compound	space group	system	method	remark	minimum S–Hf interatomic distance in charge state -2 [Å]	S off-site displacement, q = -2 [Å]	minimum S–Hf interatomic distance in charge state -4 [Å]	S off-site displacement, q = -4 [Å]
o-HfO₂	Pca2₁	S incorporated on the O sublattice, substitutional site 4a, first coordination shell 3 × Hf and 1 × O, average site-to-neighbour distance 2.21 Å	hybrid DFT (HSE06)	this charge state isn't settled	2.40	0.36	2.39	0.40